compound & space group & system & method & surface energy per unit area [J/m2] \\
\hline
trigonal Mn$_{3}$CoAs$_{4}$(10$\bar{1}$0) surface & No. 164 & - & r2SCAN & 0.98 \\
orthorhombic ReRu$_{2}$Ir(110) surface & No. 63 & - & r2SCAN & 3.16 \\
ThAg35 & P-6m2 & (10-11) surface & r2SCAN & 0.98 \\
orthorhombic Ba$_{2}$PdSn(001) surface & No. 59 & - & r2SCAN & 0.34 \\